DFT-r2SCAN predicts that AgGaSeSO8 (space group Cm) (remark: doubtful: the cell and its end members may not have kept one structure) has a mixing energy relative to AgGaSe2O8 and AgGaS2O8 in the C2/m structure of 6.694 meV per atom.